r²SCAN run on KRbRuO2Cl4 (I-4m2) finished: formation energy = -1.42 eV per atom
PBEsol run on MnP-type PtGe (Pnma), under biaxial strain of +1.5% in the (100) plane finished: lowest optical phonon frequency at Γ (imaginary shown as negative) = 43.89 cm⁻¹
optB88-vdW run on BiGaSb2S6 (R3m) finished: calculated VBM–CBM gap = 0.54 eV
HSE06+D3(BJ) run on 2H-NbSe2 (P63/mmc) finished: calculated VBM–CBM gap = 0.00 eV; vs observed: band gap 0 eV (a metal, no gap)
r²SCAN run on LiAgSO4 (I-4) (remark: without LO-TO splitting) finished: maximum zone-center phonon frequency (no LO-TO splitting) = 1091 cm⁻¹
TASK run on BaLuO2Cl (P4mm), in the BaLaO2Cl lattice finished: calculated minimum direct energy gap = 5.272 eV
PBEsol run on MoAl (Pm-3m) (remark: without LO-TO splitting) finished: maximum zone-center phonon frequency (no LO-TO splitting) = 325 cm⁻¹
SevenNet-0+D3(BJ) (machine-learned potential) run on ThOHF (R-3m) finished: formation energy = -2.80 eV per atom
PBEsol run on Ca3PbF8 (Pm-3m) finished: static dielectric constant ε0 = 11.1
PET-OMAD-S (machine-learned potential) run on AgAlSiTe3Se (P1) finished: formation energy = -0.26 eV per atom
B3LYP run on Ca2SnGeTe4 (P2/m) finished: calculated minimum direct energy gap = 2.071 eV, Hill shear modulus = 24.92 GPa, Hill-averaged Young's modulus = 61.33 GPa, Poisson's ratio (Voigt–Reuss–Hill average) = 0.231, longitudinal acoustic velocity (polycrystalline average) = 3.813 km s⁻¹, transverse acoustic velocity vT in polycrystalline form = 2.256 km s⁻¹
HSE06 run on CaAl3Au4 (P4/mmm), in the CaMg3Au4 lattice finished: density of states within about 0.2 eV of the Fermi energy = 0.287 states/eV per atom
HSE06 run on Cd3Zn4Se7 (R3m), under biaxial strain of +1% in the (0001) plane finished: ε⊥ (normal to the (0001) plane) = -0.689 %
PET-OMAD-S (machine-learned potential) run on Pd8CuAu (Cmmm) finished: formation energy = -0.04 eV per atom
MACE-MPA-0 (machine-learned potential) run on Mo4Rh (R-3m) finished: C44 = 70.76 GPa, Poisson's ratio (Voigt–Reuss–Hill average) = 0.374, longitudinal acoustic velocity (polycrystalline average) = 5.946 km s⁻¹, transverse acoustic velocity vT in polycrystalline form = 2.665 km s⁻¹, Debye temperature from elastic constants = 360.2 K
HSE06 run on Sc2SiSe (R-3m) finished: density of states within about 0.2 eV of the Fermi energy = 0.137 states/eV per atom
PET-OMat-S (machine-learned potential) run on Al3P2As (I-4m2) (remark: without LO-TO splitting) finished: maximum zone-center phonon frequency (no LO-TO splitting) = 432 cm⁻¹
r²SCAN run on Cd2Pb2PSb3 (C2) finished: density ρ = 6.327 g/cm^3, nearest-neighbor distance averaged over all atoms = 2.690 angstrom, unit cell dimension a = 14.39 angstrom, lattice parameter b = 6.514 angstrom, unit-cell parameter c = 6.443 angstrom, lattice angle β of the conventional cell = 115.8 degrees
PET-MAD-S 1.6 (machine-learned potential) run on Y3LiAl2 (P4/mmm) finished: formation energy = -0.30 eV per atom
LDA run on rock-salt InN (Fm-3m) finished: density of states within about 0.4 eV of the Fermi energy = 0.207 states/eV per atom
SOGGA11 run on Fe6Co2NiSi3 (Imm2) finished: formation energy = -0.25 eV per atom
r²SCAN run on Hg4Zn4Se5S3 (P1) finished: formation energy = -0.56 eV per atom
PBEsol run on ordered Sc0.5In0.5N (R-3m) finished: V/N = 11.8 A^3/atom
SevenNet-l3i5 (machine-learned potential) run on Cs5HBr4 (C2/m) finished: formation energy = -1.54 eV per atom
HSE06 run on CsZnI3 (Cmc2_1) finished: formation energy = -1.24 eV per atom
HISS run on NbTiSi (P-62m) finished: calculated VBM–CBM gap = 0.00 eV
HSE06 run on Rb2SeCl4I2 (I4/m) finished: calculated minimum direct energy gap = 2.492 eV
r2SCANh run on Al2BP3 (I-4m2) finished: calculated VBM–CBM gap = 1.71 eV
PBEsol run on SrTiO3 (R-3) finished: static dielectric constant ε0 = 17.3; vs observed: SrTiO3 (Pm-3m): static permittivity 320 (ceramic, at 50 Hz, zero-bias value, Schering bridge)
PBEsol run on ScGaAlN3 (I4mm) finished: calculated VBM–CBM gap = 0.72 eV
r²SCAN run on SnGe5 (P3m1), under 4.5 GPa finished: (V − V0)/V0 = -5.994 %
PBEsol run on Pt4Ag (R-3m) finished: density of states within about 0.2 eV of the Fermi energy = 1.341 states/eV per atom